Li₃Ag₃Au₅ in Cm was studied in vdW-DF-cx (remark: doubtful: it includes the strain energy of another functional's geometry), where its energy of mixing from Li3Au8 and Li3Ag8 in the C2/m structure equals -31.68 meV/atom.